Compound; Symmetry; Case; Functional; Remark; Net magnetic moment [μB per atom]
MnScVZr; Pmmm; [100], [010] shear strain component = +6.75%; DFT-LDA; not the ground state; 0.79